DFT results

HSE06 on r2SCAN geometries predicts that an O atom (bonded to 1 Ga and 3 Zn; 3.45 Å from the defect) at an O vacancy holding one H (charge -1; as H on metal; the missing O was bonded to 4 Zn; nearest metals Zn at 1.6 Å, Zn at 1.8 Å, Zn at 2.1 Å, Zn at 2.3 Å and Zn at 3.1 Å) in amorphous ternary oxide containing gallium and zinc in a mole ratio of 1 to 5 (remark: such values missed their lab check; a learned potential made the glass; it may ionize in a larger cell; metals trap two of the electrons, and in HSE06 such forms are almost never as stable as charge +1) has a nuclear quadrupole coupling constant C_Q of ¹⁷O of 3.55 MHz.
HSE06 on r2SCAN geometries predicts that an O atom (bonded to 2 Ga and 1 Zn; 3.49 Å from the defect) at interstitial H (charge -1; as a hydroxyl; nearest metals Ga at 2.5 Å, Zn at 2.5 Å, Zn at 2.5 Å, Ga at 3.0 Å and Ga at 3.0 Å) in amorphous ternary oxide containing gallium and zinc in a mole ratio of 2 to 1 (remark: such values missed their lab check; a learned potential made the glass; metals trap two of the electrons; includes a lasting rearrangement of the glass) has a nuclear quadrupole coupling constant C_Q of ¹⁷O of 3.47 MHz.
LAK on r2SCAN geometries predicts that an O atom (bonded to 1 In and 3 Zn at 1.96 to 2.23 Å) in amorphous In-Zn oxide (In:Zn = 1:5) (defect-free, quenched sample 3) (remark: such values missed their lab check; a learned potential made the glass) has a nuclear quadrupole coupling constant C_Q of ¹⁷O of -2.71 MHz.
LAK on r2SCAN geometries predicts that an O atom (bonded to 2 In and 1 Ga; 3.15 Å from the defect) at an O vacancy holding one H (charge +1; as H on metal; the missing O was bonded to 3 In; nearest metals In at 2.1 Å, In at 2.2 Å, In at 2.9 Å, In at 3.7 Å and In at 3.7 Å) in a-In–Ga–Zn–O with cation ratio In:Ga:Zn = 4:1:1 (remark: such values missed their lab check; a learned potential made the glass) has a nuclear quadrupole coupling constant C_Q of ¹⁷O of 3.64 MHz.
LAK on r2SCAN geometries gives an O atom (bonded to 2 Ga and 2 Zn; to 2 Ga and 1 Zn without the defect; 2.37 Å from the defect) at interstitial H (charge -1; as a hydroxyl; nearest metals In at 2.3 Å, Ga at 2.5 Å, Ga at 2.6 Å, Ga at 2.7 Å and Zn at 3.0 Å) in a-In–Ga–Zn–O with cation ratio In:Ga:Zn = 2:3:1 (remark: such values missed their lab check; a learned potential made the glass; metals trap two of the electrons, and in HSE06 such forms are almost never as stable as charge +1; includes a lasting rearrangement of the glass; the sign means little, as η is near 1) a nuclear quadrupole coupling constant C_Q of ¹⁷O of -3.16 MHz.
r2SCAN predicts that an O atom (bonded to 1 In and 2 Zn; 3.16 Å from the defect) at an O vacancy holding one H (charge +1; as H on metal; the missing O was bonded to 3 In and 1 Zn; nearest metals In at 2.0 Å, Zn at 2.2 Å, In at 2.2 Å, In at 2.7 Å and Zn at 3.3 Å) in amorphous ternary oxide containing indium and zinc in a mole ratio of 2 to 1 (remark: such values missed their lab check; a learned potential made the glass) has a nuclear quadrupole coupling constant C_Q of ¹⁷O of -2.00 MHz and a quadrupolar asymmetry of 0.53.
r2SCAN with semicore states gives an O atom (bonded to 2 Ga and 1 Zn at 1.83 to 1.94 Å) in amorphous In-Ga-Zn oxide (In:Ga:Zn = 3:2:1) (defect-free, quenched sample 5) (remark: such values missed their lab check; a learned potential made the glass) a nuclear quadrupole coupling constant C_Q of ¹⁷O of 5.75 MHz.
HSE06 on r2SCAN geometries predicts that an O atom (bonded to 1 Ga and 3 Zn; 3.99 Å from the defect) (the higher in coupling of 2 such) at an O vacancy (charge +2; the missing O was bonded to 2 Ga and 1 Zn; nearest metals Zn at 2.8 Å, Ga at 2.9 Å, Ga at 3.0 Å, Zn at 3.0 Å and Ga at 3.3 Å) in amorphous Ga-Zn oxide (Ga:Zn = 1:2) (remark: such values missed their lab check; a learned potential made the glass; includes a lasting rearrangement of the glass) has a nuclear quadrupole coupling constant C_Q of ¹⁷O of 3.06 MHz.
HSE06 on r2SCAN geometries predicts that an O atom (bonded to 2 In and 2 Zn; 2.91 Å from the defect) at an O vacancy holding one H (charge -1; as H on metal; the missing O was bonded to 3 In and 1 Zn; nearest metals Zn at 1.8 Å, In at 1.9 Å, Zn at 2.0 Å, In at 2.8 Å and In at 3.7 Å) in amorphous In-Zn oxide (In:Zn = 1:3) (remark: such values missed their lab check; a learned potential made the glass; it may ionize in a larger cell; metals trap two of the electrons, and in HSE06 such forms are almost never as stable as charge +1; includes a lasting rearrangement of the glass; the sign means little, as η is near 1) has a nuclear quadrupole coupling constant C_Q of ¹⁷O of 2.57 MHz.
r2SCAN predicts that an O atom (bonded to 3 Ga and 1 Zn; 3.07 Å from the defect) at an O vacancy holding one H (charge +1; as H on metal; the missing O was bonded to 1 Ga and 3 Zn; nearest metals Zn at 1.9 Å, Zn at 1.9 Å, Ga at 2.4 Å, Zn at 3.0 Å and Ga at 3.4 Å) in a-In–Ga–Zn–O with cation ratio In:Ga:Zn = 1:3:2 (remark: such values missed their lab check; a learned potential made the glass) has a nuclear quadrupole coupling constant C_Q of ¹⁷O of 2.35 MHz and a quadrupolar asymmetry of 0.57.
HSE06 on r2SCAN geometries predicts that an O atom (bonded to 4 In; 3.64 Å from the defect) at interstitial H (charge -1; as a hydroxyl; nearest metals In at 2.4 Å, In at 2.5 Å, In at 2.7 Å, In at 2.9 Å and In at 2.9 Å) in In2O3 in the amorphous state (remark: such values missed their lab check; a learned potential made the glass; it may ionize in a larger cell; metals trap two of the electrons, and in HSE06 such forms are almost never as stable as charge +1; includes a lasting rearrangement of the glass) has a nuclear quadrupole coupling constant C_Q of ¹⁷O of 1.40 MHz.
r2SCAN with semicore states predicts that an O atom (bonded to 2 In and 2 Ga at 1.89 to 2.31 Å) in amorphous In-Ga oxide (In:Ga = 1:1) (defect-free, quenched sample 8) (remark: such values missed their lab check; a learned potential made the glass; the sign means little, as η is near 1) has a nuclear quadrupole coupling constant C_Q of ¹⁷O of 2.99 MHz.